First-principles data

Formula  Symmetry  System  Method  Remark  Result  experiment
In2Te5(I)  -  -  LDA  doubtful: it includes the strain energy of another functional's geometry  ΔE_f -0.17 eV atom⁻¹  In2Te5 (phase not stated): formation enthalpy = -175.3 kJ/mol (298.15 K)
CoSi  #14  (001) facet, 9.0 Å thin film  HSE06  -  calculated band-gap energy 0.00 eV  -
Nb4VMn5  #123  -  PET-OMat-S (machine-learned potential)  -  arithmetic mean of the Voigt and Reuss shear moduli 87.94 GPa; polycrystalline Young's modulus (Hill) 231.1 GPa; elastic tensor component C11 387.3 GPa; elastic tensor component C12 115.2 GPa; elastic tensor component C13 118.3 GPa; elastic tensor component C33 385.2 GPa  -
TiIrCoAl  #216  manganese incorporated on the iridium sublattice (Mn(Ir)), 1/8 substitution  PBEsol  -  density of states within about 0.4 eV of the Fermi energy 0.491 states/eV per atom; spin polarization P close to the Fermi level 41.14 %; total magnetic moment per cell 5.972 Bohr magnetons; largest atomic spin magnetic moment 0.816 Bohr magnetons  -
L12 CrPd3  -  neutral oxygen interstitial (O(i)), Cr-rich limit, 32-atom supercell  r²SCAN  -  formation enthalpy -0.13 eV  -
CsAgS3  C2/c  (001) surface, 10.3 Å film  r²SCAN+D3(BJ)  -  calculated direct gap E_g,dir 1.900 eV  -
YAgS2  #12  (001) facet, 12.2 Å thin film  HSE06  -  CBM depth below vacuum 4.10 eV  -
Ti5In4Al  #123  (101) facet, 8.7 Å thin film  HSE06  -  density of states within about 0.2 eV of the Fermi energy 0.488 states/eV per atom  -
WTi2SiC4  #156  (11-20) facet, 6.5 Å thin film  r²SCAN+rVV10+SOC  doubtful: it includes the strain energy of another functional's geometry  γ_surf 2.21 J m⁻²  -
Ta3B2  -  (101) film, about 9 Å thick, with Nb for the outermost Ta  HISS  -  vacuum work function 3.76 eV  -
Pt2GeSn  Pmmn  -  v2-sregTM  -  density of states within about 0.2 eV of the Fermi energy 0.360 states/eV per atom  -
TiWN  #109  (110) facet, 7.4 Å thin film  PBEsol  -  γ_surf 3.19 J m⁻²  -